solid-state Mg(C6H13N)(C5H5)2 whose C6H13N unit is written NC1CCCCC1 in SMILES, crystal of discrete molecules packed in P21/c, 8 f.u. in the primitive cell | rev-vdW-DF2 | average Mg–C bond length 2.404 Å | average Mg–N bond length 2.122 Å | shortest intermolecular C···H distance 2.36 Å | shortest intermolecular d(H···H) 2.06 Å | shortest intermolecular N···C distance 3.34 Å | shortest intermolecular Mg···C distance 3.79 Å